DFT (PBE) run on Sr2PtSeO6 [I4/m] finished: D_calc = 6.986 g/cc, average nearest-neighbor distance = 2.128 Å, unit cell dimension a = 5.612 Å, lattice constant c = 8.231 Å, average Se-site bond length (6 nearest neighbors) = 2.009 Å
r2SCAN meta-GGA run on rhombohedral RuNiAl4 [R-3m, rhombohedral], on the lattice of RuNiSi4 finished: calculated energy gap = 0.00 eV